{"compound": "tetragonal ordered Cd0.5Zn0.5GeBi2", "space_group": "#82", "method": "optB88-vdW", "calculated Eg [eV]": 0.00}
{"compound": "monoclinic ordered Ca2PI0.5Br0.5", "space_group": "#10", "method": "HSE06", "calculated Eg [eV]": 2.41}